{"compound": "triclinic Mg2AlF7", "space_group": "P-1", "system": "(010) face", "method": "r²SCAN", "surface energy [J/m2]": 0.66}